Computed values

With r2SCAN+rVV10, we obtain for a Ge atom (in GeH3; bonded to 3 H, and to O of the surface) of reacted GeH4 (split into GeH3 (on O) and H (on Hf)) on bare monoclinic HfO2(001) (coverage 0.95 per nm²) (remark: the surface is metastable, as it has a lower form; other products may be lower) a distance from Ge to its nearest bonded H neighbour of 1.52 Å, a maximum bond distance r_max(Ge–H) of 1.55 Å, a bond length between adsorbate Ge and surface O of 1.76 Å and a height above the topmost non-hydrogen atom of the adsorbate-free surface of 1.7 Å.